- MnVO3 [Pna21, orthorhombic]: r²SCAN+U net magnetic moment 0.0 μB per atom
- K3Bi2(PO4)3 [P-3, trigonal]: HSEsol net magnetic moment 0.0 μB per atom
- WF4 [Fmmm, orthorhombic]: r²SCAN+U net magnetic moment 0.0 μB per atom
- clinopyroxene CaCoGe2O6: r²SCAN+U net magnetic moment 0.0 μB per atom
- K2HgGeO4 [I-4, tetragonal]: r²SCANh net magnetic moment 0.0 μB per atom
- Ca2Ir3Be [R-3m]: r2SCAN meta-GGA net magnetic moment 0.1 μB per atom
- Na2LiAlH6 [P21/c, monoclinic]: DFT (PBEsol) net magnetic moment 0.0 μB per atom
- SrCo3O6 [C2/m, monoclinic]: r²SCAN+U net magnetic moment 0.0 μB per atom